{"compound": "monoclinic Cu₂Ga₂Se₃S", "space_group": "C2, no. 5", "method": "r2SCAN+rVV10", "theoretical density [g/cc]": 5.37, "energy relative to competing phases [meV atom⁻¹]": 4, "atomisation energy per atom [eV per atom]": 3.78}
{"compound": "trigonal La₃Sb₂S", "space_group": "P3̄m1, no. 164", "method": "r2SCAN+rVV10", "theoretical density [g/cc]": 6.10, "energy relative to competing phases [meV atom⁻¹]": 31, "atomisation energy per atom [eV per atom]": 5.36, "D(EF) [per eV per atom]": 0.35}